First-principles data

compound  system  functional  remark  atoms-in-molecules (AIM) charge on Hf with the core vacancy present and its charge counted [e]
fluorinated monoclinic HfO2(-111), with 18.3 F per nm²  surface Hf atom (bonded to 5 F and 2 O, and to Cl of the adsorbate; 1.1 Å below the adsorbate-free surface's top heavy atom) beside intact adsorbed AlCl3, coverage 0.76 per nm²  r2SCAN on r2SCAN+rVV10 geometries  the surface is metastable, as it has a lower form; a bond of the surface opens; less sure, as electrons probably drifted into a level that the hole pulls down  2.90